Calculated properties

| crystal | space group | case | functional | remark | WF [eV] |
|---|---|---|---|---|---|
| Sn$_2$YMg | I4/mmm, no. 139 | (100) surface, t$_{film}$ = 9.0 Å | DFT-LDA | - | 3.26 |
| PdNiIn3 | P-3m1 | (10-10) surface, 11.5 Å film | r2SCAN meta-GGA | - | 4.45 |
| PtRh | R$\bar{3}$m, no. 166 | (10$\bar{1}$1) surface, t$_{film}$ = 7.0 Å | r2SCAN meta-GGA | - | 5.38 |
| Ca5Pd4Au | P4/mmm | (101) surface, 13.7 Å film | DFT (PBEsol) | - | 3.37 |
| Ga$_5$CoIr$_6$ | Immm, no. 71 | (001) surface, t$_{film}$ = 12.7 Å | DFT-LDA | - | 5.23 |
| Cr$_4$N | Fdd2, no. 43 | (010) surface, t$_{film}$ = 6.9 Å | DFT (PBEsol) | - | 3.81 |
| NiMoNb$_2$ | P4/mmm, no. 123 | (110) surface, t$_{film}$ = 4.5 Å | HSE06 hybrid DFT | - | 4.28 |
| neptunium dihydride | Fm$\bar{3}$m, no. 225 | (111) surface, t$_{film}$ = 8.9 Å | PBEsol+SOC | not the ground state | 3.30 |
| NiEu$_2$BaO$_5$ | Immm, no. 71 | (100) surface, t$_{film}$ = 3.8 Å | DFT (PBEsol) | - | 3.07 |
| Ti2CoNiSi2 | Pmc21 | (010) surface, 20.7 Å film | r2SCAN meta-GGA | - | 3.68 |
| Sr3RhIn3Sn2 | P-62m | (10-10) surface, 20.0 Å film | HISS | - | 3.16 |
| Zn$_6$AgPd$_2$ | P$\bar{6}$2m, no. 189 | (10$\bar{1}$0) surface, t$_{film}$ = 19.2 Å | DFT (PBEsol) | - | 4.70 |
| InSc$_2$N | P6$_3$/mmc, no. 194 | (10$\bar{1}$0) surface, t$_{film}$ = 14.0 Å | r²SCAN+SOC | - | 3.40 |
| SrMg2Sn2 | P4/nmm | (100) surface, 9.5 Å film | DFT-LDA | - | 3.68 |
| IrZr$_2$ | I4/mcm, no. 140 | (101) surface, t$_{film}$ = 10.6 Å | DFT (PBEsol) | - | 3.82 |
| ScTeI | - | Bi substituting for Te in a sheet, 1 in 12 | DFT (PBEsol) | doubtful | 5.15 |